Calculated properties

At the PBEsol level, Cs3KAg2As2 (space group Pm) shows a shear modulus (Hill average) of 7.74 GPa, a Young's modulus (Hill average) of 20.44 GPa, a Poisson's ratio (Hill average) of 0.320, a longitudinal speed of sound in a polycrystal of 2.434 km/s, a transverse speed of sound in a polycrystal of 1.252 km/s and an elastic Debye temperature of 129.2 K. According to PET-OMAD-S (machine-learned potential), PtTa4 (space group I4/m) has a shear modulus (Hill average) of 64.89 GPa, a Young's modulus (Hill average) of 176.3 GPa, an elastic constant C11 of 289.2 GPa, an elastic constant C12 of 150.2 GPa, an elastic constant C13 of 186.0 GPa and an elastic constant C33 of 252.8 GPa.